GFN1-xTB (tight binding) run on rhombohedral Si5C3Ge2 [No. 160], at 5 GPa finished: average volume per atom = 15.1 Å³ per atom
PBEsol run on monoclinic Pb2ZrSnO6 [No. 8], -1.2% biaxial strain in the (001) plane finished: electron band mass = 0.34 m_e
PBE run on orthorhombic NbZr3O8 [No. 25] finished: average volume per atom = 11.4 Å³ per atom
HSE06@PBE run on rhombohedral Zr2GeSiO8 [No. 160] finished: calculated band-gap energy = 6.25 eV
PET-OMat-S (machine-learned potential) run on spinel ZnCr2S4 [Fd-3m], -1.5% uniaxial strain along [001], other dimensions held finished: E_strain = 1.597 meV per atom, longitudinal stress in uniaxial tension (+) or compression (−) = -1.913 GPa
rigid-ion Morse (force field) run on tetragonal CaZnO2 [No. 115], +1.5% biaxial strain in the (001) plane, other dimensions held (remark: doubtful: it relaxed to a cell whose proportions differ from the given one's by over 8%) finished: E_strain = 6.789 meV per atom, mean in-plane stress (negative in compression) = 5.504 GPa
PBEsol run on ZrHfS2Se2 [P-3m1] (remark: doubtful: it includes the strain energy of another functional's geometry) finished: enthalpy of formation = -1.47 eV per atom
EAM (force field) run on Fe2CoPd [P-6m2] finished: VRH shear modulus G = 43.90 GPa, modulus of elasticity (Hill average) = 120.3 GPa, elastic stiffness coefficient c11 = 221.9 GPa, elastic stiffness coefficient c12 = 152.1 GPa, elastic stiffness coefficient c13 = 99.04 GPa, elastic stiffness coefficient c33 = 250.0 GPa